Simulation summary

Compound; Symmetry; Theory; Result
Ho3Cu4Ge4; Immm; DFT (r2SCAN); bulk modulus 110 GPa
B2 ScIr(111) surface; -; r2SCAN+rVV10; surface energy 2.62 J/m2
TiTaC(10-13) surface; P3m1; DFT (r2SCAN); surface energy 2.50 J/m2
Ag16Hg8NiSi7O32; P1; DFT (r2SCAN); "largest atomic moment 1.84 μB; magnetisation 0.00 T; lead of parallel spins over the best other order -2 meV per magnetic atom"
Cu2CoO4; Fd-3m; r2SCAN+U+rVV10; "shear modulus 64 GPa; Young's modulus 173 GPa"
CaPtCd2; Cmcm; DFT (r2SCAN); net moment 0.00 μB/atom
Ag8Cd4Sn3ReSe12S4; Cm; r2SCAN+rVV10; energy of formation -0.32 eV/atom
Ga3AsTe2Se; Cm; r2SCAN+rVV10; "density 5.46 g/cm³; energy above competing phases 33 meV/atom; cohesive energy 3.28 eV/atom"